Calculated properties

α-cristobalite SiO2(101) with 4.9 single silanols per nm², band of the O-H stretch of hydrogen-bonded OH bonded to Si (one mode per cell) at the reacting site after the step O-HfBr3* + H2S → O-HfBr2(SH)* + HBr (earlier: HfBr4 binds at O-H and loses Br as HBr), 1.6 nm² cell by GGA-PBEsol (remark: such values missed their lab check in r2SCAN+rVV10; the product may have lower forms) -> harmonic vibrational frequency 3182 cm⁻¹